First-principles data

Within OFR2, tungsten-site tantalum (Ta_W) in rhombohedral Ti3W3Al2 (R32, rhombohedral) (1 in every 12 substituted) is found to have an average DOS within approximately ±0.4 eV of the Fermi level of 1.043 states/eV per atom.
monoclinic ordered Hf0.5Zr0.25Ti0.25Te2 (C2/m, monoclinic) was studied in r2SCAN+D3(BJ), where its V/N equals 29.9 Å³ per atom.